DFT results

lanthanum oxyiodide (LaOI) (I4/mmm) by r²SCAN => magnetic moment 0.00 μB/atom
CaLaLuO4 (Pnma) by PBE0 => magnetic moment 0.00 μB/atom
Ag2HgSiTe4 (I-4) by r²SCAN+rVV10 => magnetic moment 0.00 μB/atom
Cs5Mo4AsO16 (P-1) by r²SCAN => magnetic moment 0.00 μB/atom
Sc2Th2O7 (Fd-3m) by r²SCAN => magnetic moment 0.00 μB/atom
tsumgallite (gallium oxyhydroxide) by HSEsol => magnetic moment 0.00 μB/atom
W35C37 (Cm) by LDA => magnetic moment 0.00 μB/atom
MgPd4 (Cmmm) by r²SCAN => magnetic moment 0.00 μB/atom
Be2Co4Al2O11 (C2/c) by PBEsol => magnetic moment 0.00 μB/atom
α-quartz germanium oxide by LDA => magnetic moment 0.00 μB/atom
W2Be3Si (P6_3/mmc) by SCAN => magnetic moment 0.00 μB/atom
BaAl2HfO6 (C2) by r²SCAN => magnetic moment 0.00 μB/atom